| Formula | System | Functional | Remark | Result |
|---|---|---|---|---|
| zinc-blende GaAs | W substituting for Ga, charge 0, spin 1/2, about D2d symmetry, nucleus: As with 1 W at 2.45 Å and 3 Ga at 2.47 Å, 2.45 Å from the atom with the most spin, mean of 4 alike | PBEsol on HSE06 geometries | the ground state is unsure | quadrupole coupling constant e²qQ/h of ⁷⁵As -69.2 MHz; ∫(ρ↑ − ρ↓) dV over the atom's Voronoi cell 0.012 electrons |
| gaseous GaOCl | name: chlorooxogallium | G0W0@ωB97X-D3(BJ)//ωB97X-D3(BJ) | - | binding energy of the occupied level numbered 1 from the HOMO, degenerate sets counted once 10.6 eV |
| amorphous-phase GeSe | reaction Ge-Se + NH3 → Ge-NH2 + H-Se of one molecule with one Ge-Se bond, attack on the Ge of an GeSe2 unit at one 2.5 Å bond chosen for a low saddle point, leaving Se shared by 2 Ge with a bridging angle of 93° | rev-vdW-DF2 on r2SCAN+rVV10 geometries | barely checked against measurements; a learned potential made the glass; probably about 0.2 eV too low, to judge by coupled cluster on molecules; the attacked bond doesn't fully break | saddle-point energy (isolated molecule + pristine glass taken as zero) 1.42 eV; ETS − E(lowest state of the molecule beside the bond) 1.73 eV |
| gas-phase ligand-exchange reaction MoHCl4 + AlH3 → MoH2Cl3 + AlH2Cl | - | ωB97X-D3(BJ) | - | Mo–H internuclear separation for the new bond in the first-listed product 1.64 angstrom; Mayer bond order (MBO) of the newly formed Mo–H bond in the first product 0.83; charge on Mo in the first product from Hirshfeld population analysis 0.56 e; new Al–Cl bond length in the second product 2.10 angstrom; Mayer's bond order for the new aluminum-chlorine bond in the second-listed product 1.18; net charge on Al in the second product from Hirshfeld population analysis 0.52 e |